Computed values

Crystal, Space group, System, Functional, Remark, Result
amorphous phase of La2Si2O7, -, "reaction Si-O + H2O → Si-OH + H-O of one molecule with one Si-O bond, one representative site: d(Si–O) = 1.59 Å, attacked Si neighbors 4 O, leaving O neighbors 1 Si + 2 La, ∠Si–O–X = 95°, 119° from this bond", rev-vdW-DF2 on r²SCAN+rVV10 geometries, "barely checked against measurements; a learned potential made the glass; other bonds change too; probably about 0.2 eV too low, to judge by coupled cluster on molecules; the search is unsure in glasses with a metal; the attacked bond doesn't fully break", transition-state energy (relative to the free gas and the empty glass) 1.08 eV; activation barrier (from the molecule's lowest state beside the bond) 0.86 eV
the reaction Al(CH3)3* + MoO2Cl2* → Al(CH3)3Cl* + MoO2Cl* on Mo(111), -, -, rev-vdW-DF2, this method puts whole depositions too far uphill, reaction energy (each species adsorbed separately) 0.96 eV
"Cu(110) surface carrying 8.4 adsorbed oxygen atoms per nm², with no termination before adsorption", -, cell area 0.72 nm², r²SCAN+rVV10, "a rebuilt layer, which a real surface needn't reach", mean Bader charge before the modification (surface Cu bonded to 1 O of the added atoms) -0.01 e; mean Bader charge after the modification (surface Cu bonded to 1 O of the added atoms) 0.19 e; mean length of the intact back bonds to Cu before the modification (surface Cu bonded to 1 O of the added atoms) 2.512 Å; mean length of the intact back bonds to Cu after the modification (surface Cu bonded to 1 O of the added atoms) 2.543 Å
gas-phase reaction AlI2 → AlI + I, -, -, a collision-limit estimate on ωB97M-V//PBE0-D3(BJ), not checked against measurements, log10 of an upper bound on the high-pressure rate constant in s⁻¹ (200 °C) -0.1; log10 of an upper bound on the high-pressure rate constant in s⁻¹ (300 °C) 2.6; log10 of an upper bound on the high-pressure rate constant in s⁻¹ (400 °C) 4.4
gaseous RhOCl2, -, name: dichlorooxorhodium, r²SCAN-D4//ωB97X-D3(BJ), not checked against measurements, vertical ionization energy 10.08 eV; vertical electron affinity 2.53 eV; adiabatic electron affinity 3.22 eV; anion vertical detachment energy 3.79 eV
decomposition Al(CH3)Br2* → Al(CH3)Br* + Br* over Al-terminated γ-TiAl(110), -, -, rev-vdW-DF2, this method puts whole depositions too far uphill, reaction energy (each species adsorbed separately) 0.09 eV
"cobalt cluster containing 4 atoms, supported on rhodium(111)", -, non-reacted adsorption configuration, RPBE, the same calculation in r2SCAN+rVV10 missed its lab check; the program warned about an electronic state, energy of the heaped or upright form less the flat-lying form 0.71 eV
β-Si3N4(0001) slab with 6.0 NH2 and 6.0 NH surface sites per nm², -, "reaction N-SiH2I* + H → N-SiH2* + HI (ligand's removal by a hydrogen atom; following N-H* + SiH2I2 → N-SiH2I* + HI; the grafted Si is bonded to one NH of the surface), simulation cell of area 1.50 nm²", r²SCAN+rVV10, -, "highest occupied level of the slab (before the step, relative to vacuum) -4.80 eV; lowest unoccupied level of the slab (before the step, relative to vacuum) -0.94 eV; highest occupied level of the slab (after the step, with any gaseous product gone, relative to vacuum) -4.32 eV; lowest unoccupied level of the slab (after the step, with any gaseous product gone, relative to vacuum) -2.17 eV"
bare Ta(110) substrate, -, "ordered monolayer of the phosphonic acid C12H27O3P (R-PO(OH)2 → RPO3H* + ½ H2, R = dodecyl), 5.21 molecules per square nanometre, with 2 in the computational cell", rev-vdW-DF2, not checked against measurements, "reaction energy per molecule (from the uncoated surface and the gas, negative if favourable) -3.80 eV; reaction energy per area (from the uncoated surface and the gas, negative if favourable) -19.8 eV/nm²; work function of the uncoated surface 5.07 eV"
reaction CHNH* → CH* + NH* on Mo/Si-terminated tetragonal MoSi2(110), -, -, r²SCAN+rVV10//rev-vdW-DF2, the same calculation in rev-vdW-DF2 missed its lab check, activation barrier from the adsorbed reactant 1.22 eV
180° wall between polar domains on the (11-20) plane of wurtzite AgI, -, "armchair-type inversion domain boundary, (0001) biaxial strain +3%", r²SCAN+rVV10, not checked against measurements; small changes of the gap are unreliable, "calculated band gap (of a single domain, on the supercell's k-mesh) 1.82 eV; calculated band gap (with the walls, on the supercell's k-mesh) 1.79 eV; valence band edge relative to a single domain's -0.02 eV; conduction band edge relative to a single domain's -0.05 eV"
vacant O site near the interface of orthorhombic-phase Hf0.5Zr0.5O2(100) on amorphous SiO2, -, "site bonded to 1 Hf and 2 Zr, 5.9 Å on the orthorhombic Hf0.5Zr0.5O2 side of interface 1", HISS, one site in one model; the same calculation in HSE06 missed its lab check, transition level above valence band of orthorhombic Hf0.5Zr0.5O2 (+2/+1) 4.25 eV; transition level above valence band of orthorhombic Hf0.5Zr0.5O2 (+1/0) 4.74 eV; transition level above valence band of orthorhombic Hf0.5Zr0.5O2 (0/-1) 5.80 eV; transition level above valence band of orthorhombic Hf0.5Zr0.5O2 (-1/-2) 5.95 eV
gas-phase reaction SiH2Et2 → SiH2Et + Et, -, -, a collision-limit estimate on ωB97M(2)//PBE0-D3(BJ), not checked against measurements, log10 of an upper bound on the high-pressure rate constant in s⁻¹ (200 °C) -20.0; log10 of an upper bound on the high-pressure rate constant in s⁻¹ (300 °C) -13.0; log10 of an upper bound on the high-pressure rate constant in s⁻¹ (400 °C) -8.0
clean (-111)-oriented monoclinic ZrO2 surface, -, "surface Zr atom (bonded to 7 O, and to O of the adsorbate; 1.5 Å below the adsorbate-free surface's top heavy atom) beside reacted H2O2 (split into HO2 (on Zr) and H (on O)), surface coverage 0.75 nm⁻²", HSE06 ΔSCF on r²SCAN+rVV10 geometries, "its lab check passed, but had no case like this; its calibration, in a metal, may not carry over; other products may be lower; less sure for a transition metal in a compound", "core-level Zr 3d5/2 binding energy (from the vacuum level of the adsorbate-free surface, calibrated to one measured line) 186.91 eV"
CuAu-ordered GaAlAs2, "P-4m2, no. 115", "W_i center, alloy with an ordered atomic arrangement", HSE, "a lower state may be missing; spin-orbit coupling matters here, and is left out; less sure for a partly filled d or f shell; a charge may not be stable; this method missed its lab check", transition level above valence band (+3/+2) 0.02 eV; transition level below conduction band (+3/+2) 1.82 eV
one K atom on a perfect hexagonal SiO2 bilayer sheet without a substrate, -, -, rev-vdW-DF2 on r²SCAN+rVV10 geometries, the same calculation in r2SCAN+rVV10 missed its lab check, "binding energy (at its deepest site, against the free atom, positive if bound) 0.72 eV; energy relative to the free atom (at the transition state for passing through) 0.45 eV"